DFT (r2SCAN) gives MoRu2Pd2Be3 (P4/mmm) a ρ_calc of 9.36 g/cm3, a cohesive energy per atom of 5.08 eV atom⁻¹ and a D(EF) of 0.53 per eV per atom.
DFT (r2SCAN) gives CdRh3Lu2 (P4/mmm) a ρ_calc of 12.07 g/cm3, a cohesive energy per atom of 5.11 eV atom⁻¹ and a D(EF) of 0.259 per eV per atom.
DFT (r2SCAN) predicts that ZnAg2Ba (P4mm) has a ρ_calc of 6.50 g/cm3, a cohesive energy per atom of 2.40 eV atom⁻¹ and a D(EF) of 0.391 per eV per atom.
DFT (r2SCAN) predicts that CaO2 (calcium dioxide) (Cmce) has a ρ_calc of 3.18 g/cm3, a signed distance to the hull of all other phases (positive above) of 32 meV per atom and a cohesive energy per atom of 4.72 eV atom⁻¹. Measurements on CaO2 (I4/mmm) find a density of 3.23 g/cm³.
DFT (r2SCAN) predicts that BePd6Er2 (Fm-3m) has a ρ_calc of 11.30 g/cm3, a signed distance to the hull of all other phases (positive above) of -67 meV per atom and a D(EF) of 0.27 per eV per atom.
DFT (r2SCAN) predicts that DyPtGa (Pnma) has a ρ_calc of 12.26 g/cm3, a signed distance to the hull of all other phases (positive above) of -67 meV per atom and a D(EF) of 0.48 per eV per atom.
r²SCAN+D4 gives Hg2SbF6 (C2/m) a ρ_calc of 6.63 g/cm3, a signed distance to the hull of all other phases (positive above) of -6 meV per atom and a D(EF) of 0.00 per eV per atom.
DFT (r2SCAN) gives inverse perovskite InLa3N a ρ_calc of 6.67 g/cm3, a cohesive energy per atom of 4.83 eV atom⁻¹ and a D(EF) of 0.44 per eV per atom. As measured, it has a density of 6.821 g/cm³ (cubic, calculated from X-ray lattice parameter).
DFT (r2SCAN) predicts that Ba2CN2F2 (Fmm2) has a ρ_calc of 4.39 g/cm3, a signed distance to the hull of all other phases (positive above) of 53 meV per atom and a cohesive energy per atom of 5.57 eV atom⁻¹.
DFT (r2SCAN) gives Cs2NaSbF6 (Fm-3m) a ρ_calc of 4.66 g/cm3, a signed distance to the hull of all other phases (positive above) of 64 meV per atom and a cohesive energy per atom of 3.82 eV atom⁻¹.
r²SCAN+rVV10 predicts that Au2AgRbSe2 (C2/m) has a ρ_calc of 7.33 g/cm3, a signed distance to the hull of all other phases (positive above) of 27 meV per atom and a cohesive energy per atom of 3.30 eV atom⁻¹.
DFT-PBE gives Mo3Zr3Si2P (P-62m) a ρ_calc of 7.21 g/cm3, a signed distance to the hull of all other phases (positive above) of 56 meV per atom, a cohesive energy per atom of 6.34 eV atom⁻¹ and a D(EF) of 0.91 per eV per atom.
DFT (r2SCAN) predicts that KCsCl2F2 (I4mm) has a ρ_calc of 3.02 g/cm3, a signed distance to the hull of all other phases (positive above) of 23 meV per atom and a cohesive energy per atom of 2.97 eV atom⁻¹.
r²SCAN+rVV10 predicts that La2ThB6C3 (R-3m) has a ρ_calc of 6.70 g/cm3, a signed distance to the hull of all other phases (positive above) of 30 meV per atom, a cohesive energy per atom of 6.86 eV atom⁻¹ and a D(EF) of 0.24 per eV per atom.
DFT-PBE predicts that Cu2RbSi (P-6m2) has a ρ_calc of 4.12 g/cm3, a signed distance to the hull of all other phases (positive above) of 44 meV per atom, a cohesive energy per atom of 3.11 eV atom⁻¹ and a D(EF) of 0.51 per eV per atom.
DFT (r2SCAN) predicts that MgOsSi (P4/nmm) has a ρ_calc of 8.00 g/cm3, a signed distance to the hull of all other phases (positive above) of 59 meV per atom, a cohesive energy per atom of 5.15 eV atom⁻¹ and a D(EF) of 0.32 per eV per atom.
DFT (r2SCAN) predicts that ScNiSi3 (Cmmm) has a ρ_calc of 4.14 g/cm3, a signed distance to the hull of all other phases (positive above) of -22 meV per atom, a cohesive energy per atom of 5.18 eV atom⁻¹ and a D(EF) of 0.24 per eV per atom. Experimentally, ScNiSi3 (Amm2) has a density of 4.09 g/cm³ (measured density).
rev-vdW-DF2 gives CaSn2Ge3Te6 (Pm) a ρ_calc of 5.68 g/cm3 and a signed distance to the hull of all other phases (positive above) of 46 meV per atom.
r²SCAN+rVV10 gives rhombohedral calcium monouranate a ρ_calc of 7.52 g/cm3, a signed distance to the hull of all other phases (positive above) of -144 meV per atom and a cohesive energy per atom of 6.79 eV atom⁻¹. In the lab, it shows a density of 7.45 g/cm³.
DFT (r2SCAN) gives Ir2Mg3H3 (P3m1) a ρ_calc of 7.96 g/cm3, a cohesive energy per atom of 3.59 eV atom⁻¹ and a D(EF) of 0.367 per eV per atom.
DFT (r2SCAN) gives NbCuBe (Imma) a ρ_calc of 7.29 g/cm3, a signed distance to the hull of all other phases (positive above) of 42 meV per atom, a cohesive energy per atom of 4.81 eV atom⁻¹ and a D(EF) of 0.54 per eV per atom.
r²SCAN+rVV10 predicts that Hg2MoO4 (mercury(I) molybdate) (P2/c) has a ρ_calc of 7.15 g/cm3, a signed distance to the hull of all other phases (positive above) of 51 meV per atom and a cohesive energy per atom of 4.05 eV atom⁻¹.
r²SCAN+rVV10 gives TaO2F (tantalum dioxide fluoride) (Cc) a ρ_calc of 6.95 g/cm3, a signed distance to the hull of all other phases (positive above) of 17 meV per atom and a cohesive energy per atom of 6.99 eV atom⁻¹.
r²SCAN+rVV10 gives SrI2 (strontium diiodide) (Pnma) a ρ_calc of 4.95 g/cm3, a signed distance to the hull of all other phases (positive above) of 20 meV per atom and a cohesive energy per atom of 3.54 eV atom⁻¹. In the lab, SrI2 (Pbca) shows a density of 4549 kg/m³ (298 K) and a cohesive energy of 224.2 kcal/mol.